Simulation summary

Within r²SCAN, a Zn atom (bonded to 4 O; 2.65 Å from the defect) at interstitial H (charge -1; as a hydroxyl; nearest metals Ga at 2.4 Å, Zn at 2.5 Å, Ga at 2.6 Å, Zn at 2.6 Å and Zn at 3.0 Å) in InGaZnO4 in a low-density amorphous state at 5.24 g/cm³ (remark: such values missed their lab check; a learned potential made the glass; metals trap two of the electrons, and in HSE06 such forms are almost never as stable as charge +1; includes a lasting rearrangement of the glass) is found to have a quadrupole coupling C_Q of ⁶⁷Zn of -23.8 MHz and a field-gradient asymmetry η of 0.53.

A Zn atom (bonded to 4 O at 1.89 to 2.08 Å) in amorphous In-Zn oxide (In:Zn = 1:3) (defect-free, quenched sample 3) was studied in LAK on r2SCAN geometries (remark: such values missed their lab check; a learned potential made the glass), where its quadrupole coupling C_Q of ⁶⁷Zn equals 21.2 MHz.